Q: What does PBEsol give for AgCuSn2 (No. 156) (keeping the AgCuAl2 lattice)?
A: The average distance from each atom to its closest neighbor is 2.559 angstrom and the ⟨d⟩ from the Sn site to its 12 NNs is 2.841 angstrom.

Q: What does PBEsol give for NbW3 (No. 65) (+3% biaxial strain parallel to (001), zero out-of-plane strain)?
A: The average distance from each atom to its closest neighbor is 2.762 angstrom, the minimum distance from Nb to its nearest neighbors is 2.829 angstrom and the largest Nb–ligand distance in the first coordination shell is 2.831 angstrom.

Q: What does PBE give for Rb2PtC2 (P-3m1) (on the lattice of K2PtC2)?
A: The average distance from each atom to its closest neighbor is 2.124 angstrom and the ⟨d⟩ from the Rb site to its 3 NNs is 3.052 angstrom.

Q: What does PBE give for ordered CdS0.5Se0.375Te0.125 (No. 6) (+2% [001] uniaxial strain, lateral dimensions fixed)?
A: The average distance from each atom to its closest neighbor is 2.629 angstrom, the minimum distance from Cd to its nearest neighbors is 2.575 angstrom and the largest Cd–ligand distance in the first coordination shell is 2.860 angstrom.